Simulation summary

With PBE+D3(BJ), we obtain for InGaSe2 [P-3m1] (+2.4% biaxial strain in the (0001) plane) a lowest q = 0 optical phonon frequency ν_opt (minus sign if imaginary) of 19.86 cm-1.

With LDA, we obtain for KHF2 [I4/mcm] (+1.5% [100] uniaxial strain) a strain energy of 0.248 meV/atom and a uniaxial stress (tension positive) of 0.701 GPa.

Calculations on ordered Pt3Sb0.5As0.5 [I4mm] with r2SCAN (remark: doubtful) yield an electronic DOS in a window of about ±0.2 eV centered on the Fermi energy of 0.312 states/eV per atom.

With LDA, we obtain for Sn2Ga2Pd3 [Cm] an electronic DOS in a window of about ±0.2 eV centered on the Fermi energy of 0.422 states/eV per atom.

With rVV10, we obtain for ordered Sc2Se0.5Te2.5 [Cm] an E_f of -1.10 eV atom⁻¹.

Calculations on Hf2YKO6 [P4/mmm] with TPSS yield an effective mass of electrons of 0.51 m₀.

With PBE0@PBE, we obtain for an atomically thin sheet of ordered Al0.5In0.25Ga0.25Te0.25Se0.75 (remark: doubtful) an E_vac − E_CBM of 3.32 eV.

Calculations on L10 NiCo (at 5 gigapascals) with r2SCAN yield an electronic DOS in a window of about ±0.2 eV centered on the Fermi energy of 0.684 states/eV per atom, an average band velocity magnitude at EF of 4.595 10⁵ m/s, a spin polarisation near the Fermi level of -63.88 % and a maximum site-projected spin moment of 1.921 μB. In the lab, NiCo (Fm-3m) at ambient pressure shows an ordered moment of 1.8 μB (for Co, neutron diffraction).